Simulation summary

## Sr2AuAl7 (P4mm, No. 99), neutral missing Al atom (v_{Al}) (site 4 of 5), 40-atom host supercell, chemical potentials taken from the elemental phases
OFR2 results
remark: doubtful: it includes the strain energy of another functional's geometry
defect formation energy: 1.62 eV

## Mg2La3Pt2AuIn (Amm2), (010) surface, 19.7 Å film
r2SCAN+SOC results
vacuum work function: 2.73 eV